CsHS (P21/m, No. 11) (ε_biax = -1% in the (010) plane) was studied in DFT-r2SCAN (remark: without LO-TO splitting), where its highest zone-center phonon frequency equals 2663 cm-1.
MgZn3Se2Te2 (P3m1) (-3.6% biaxial strain in the (0001) plane, other dimensions held) was studied in vdW-DF2 (remark: without LO-TO splitting), where its highest zone-center phonon frequency equals 301 cm-1.